DFT results

formula & symmetry & system & method & result \\
\hline
wurtzite AlN & P6$_{3}$mc, #186 & ($\mathrm{Ga_{Al}}$ + $\mathrm{Mg_{Al}}$) complex, charge -1, atom: Mg with 4 N at 2.01 to 2.05 Å, part of the defect & r²SCAN & Bader charge of Mg (ground state) 1.61 e \\
MgO & Fm$\bar{3}$m, #225 & ($\mathrm{Al_{Mg}}$ + $\mathrm{Vac_{O}}$) complex, charge +1, atom: Mg with 5 O at 2.08 to 2.12 Å, 2.1 Å from the defect & r²SCAN & Bader charge of Mg (ground state) 1.64 e; change in the Bader charge of Mg (from the perfect crystal) -0.03 e \\